Simulation summary

tetragonal Na2Au (space group I4/mcm) by DFT (r2SCAN) → net magnetization 0.0 Bohr magnetons per atom
tetragonal BaSr2Ti2O7 (space group I4/mmm) by hybrid DFT (HSE06) → net magnetization 0.0 Bohr magnetons per atom